crystal  space group  system  theory  remark  result
Si(100)-(2×1) with one Cl on each dimer atom and adsorbed MoOCl₄  -  associative (non-dissociative) adsorption at 0.85 nm⁻²  r2SCAN+rVV10  the gap nearly closes, so it's sensitive to the cell and method  deformation energy of the surface 0.02 eV; deformation energy of the adsorbate 0.01 eV; interaction energy of the deformed adsorbate and surface -0.49 eV; nonlocal dispersion term of the adsorption energy -0.33 eV; zero-point energy change on adsorption 0.01 eV; highest harmonic wavenumber of the adsorbate 1054 cm-1
a-Si₃N₄ with an areal density of 4.3 per nm² for NH₂ and 4.3 per nm² for NH  -  reaction N-H* + Ru(EtCp)2 → N-Ru(EtCp)* + EtCpH (Ru(EtCp)2 = bis(ethylcyclopentadienyl)ruthenium), 1.16 nm² surface unit cell, gas-phase pressure of 10 Pa  transition-state theory on HSE06-D3(BJ)//r2SCAN+rVV10  r2SCAN+rVV10 missed its lab check on sticking probabilities; a higher saddle may lie on the way; a lower path may exist; crowded by its periodic images; its edge-sharing tetrahedra may be unusually reactive; one patch of a glass that a learned potential made; the slab has a lower form  Arrhenius activation energy of the reaction from the adsorbed state (250 °C) 2.59 eV; log10 of the rate constant of the reaction from the adsorbed state in s⁻¹ (250 °C) -12.7
one Na atom on free-standing monolayer 1H-MoS₂ with O substituting both S atoms of one column  -  -  rev-vdW-DF2 on r2SCAN+rVV10 geometries  not checked against measurements  barrier to pass through the sheet from where it lands 7.11 eV
the gas-phase dissociative electron attachment e⁻ + SnF4(AsH3) → SnF4⁻ + AsH3  -  -  r2SCAN-D4//ωB97X-D3(BJ)  not checked against measurements  thermochemical threshold energy at 0 K -2.07 eV
amorphous In-Zn oxide (In:Zn = 1:2)  -  O atom (bonded to 1 In and 3 Zn; 3.18 Å from the defect) at an O vacancy (charge 0; the missing O was bonded to 2 In and 2 Zn; nearest metals Zn at 1.7 Å, In at 1.8 Å, In at 2.1 Å, Zn at 2.9 Å and Zn at 3.5 Å)  r²SCAN  not checked against measurements; a learned potential made the glass; it may ionize in a larger cell; with the core hole its sign may differ  initial-state O 1s binding-energy shift (relative to its element's mean in the defect-free film) -0.46 eV; initial-state O 1s binding-energy shift (relative to the same atom without the defect) -0.18 eV
amorphous Al₂O₃ surface with an OH density of 7.2 nm⁻²  -  reaction InMe3 → InC2H6* + CH3* (InMe3 = trimethylindium), in-plane cell area 1.11 nm²  rev-vdW-DF2//r2SCAN+rVV10  r2SCAN+rVV10 missed its lab check on barriers; includes a surface proton's move; one patch of a glass that a learned potential made; the slab has a lower form  activation barrier (from the adsorbed state) 0.33 eV
4H-carborundum  P6₃mc  (Cl_C–Oᵢ) defect complex, most stable geometry for each charge state  HSE06  not checked against measurements  relaxation volume (charge 0) 18.7 Å³; slope of the formation energy with tensile biaxial strain in the (001) plane (charge 0) -486 meV/%; slope of the formation energy with tensile strain under uniaxial stress along [100] (charge 0, minimum over orientations) -223 meV/%; slope of the formation energy with tensile strain under uniaxial stress along [100] (charge 0, maximum over orientations) -130 meV/%
amorphous indium-gallium oxide (2:1 In:Ga)  -  O atom (neighbours In at 2.06 Å (which has 4 O), In at 2.06 Å (4 O), In at 2.39 Å (6 O); 3.32 Å from the defect) at interstitial H (charge -1; as H on metal; nearest metals Ga at 1.8 Å, In at 1.8 Å, In at 2.9 Å, Ga at 3.0 Å and Ga at 3.3 Å)  r²SCAN  such values missed their lab check; a learned potential made the glass; usually not the lowest form at this charge  quadrupole coupling C_Q of ¹⁷O 5.95 MHz; field-gradient asymmetry η 0.71
monoclinic zirconium oxide  P2₁/c  Rh_Zr, N↑ − N↓ equivalent to 1 μB at q = -4 and 0 μB at q = -5, higher-lying local minimum at q = -5  HSE06  one charge is never the lowest (negative U); it has rearranged away from the named sites; a lower electronic state was found; one vibration describes it poorly; such values missed their lab check  Huang Rhys factor (charge -4, from the geometry of charge -5) 71; effective phonon energy (charge -4, along the -4/-5 configuration coordinate) 16 meV; Huang Rhys factor (charge -5, from the geometry of charge -4) 76; effective phonon energy (charge -5, along the -4/-5 configuration coordinate) 20 meV
SiMe3(OEt) adsorbed on bare RuO2(110)  -  associative (non-dissociative) adsorption at 0.85 nm⁻²  rev-vdW-DF2  -  shortest bond from adsorbate O to surface Ru 2.23 Å
wurtzite zinc(II) oxide  P6₃mc  Au_Zn, charge +2, spin 1/2, about Cs symmetry, nucleus: Zn with 4 O at 1.94 to 2.01 Å, 2.01 Å from the atom with the most spin, mean of 2 alike  DD-PBE0 on HSE06 geometries  the isotropic part lacks core polarization  isotropic ⁶⁷Zn hyperfine coupling a -16.0 MHz; axial ⁶⁷Zn hyperfine coupling b (A∥ = a + 2b) -1.88 MHz
molybdenum (Mo)  Im-3m  Bᵢ, lowest-energy site, B coordinated by 6 Mo  r²SCAN  -  vibrational energy ħω of B in the fixed host (lowest of three modes) 71 meV; vibrational energy ħω of B in the fixed host (middle of three modes) 71 meV; vibrational energy ħω of B in the fixed host (highest of three modes) 114 meV